DFT results

Within r²SCAN ΔSCF on r²SCAN+rVV10 geometries, a surface Hf atom (bonded to 6 O, and to O of the adsorbate; 3.0 Å below the adsorbate-free surface's top heavy atom) beside the adsorbed product of the step O-H* + MoO2Cl2 → O-MoO2Cl* + HCl on a-HfO2 with OH coverage of 6.7 nm⁻² (surface concentration Γ = 0.84 nm⁻²) (remark: its lab check passed, but had no case like this; one small patch, and a learned potential made the glass; the product may have lower forms; less sure for a transition metal in a compound) is found to have a core-level Hf 4f7/2 binding-energy shift (relative to the substrate's own line) of 0.49 eV, an initial-state part of the Hf 4f7/2 shift (relative to the substrate's own line) of 0.43 eV and a final-state (screening) part of the Hf 4f7/2 shift (relative to the substrate's own line) of 0.06 eV.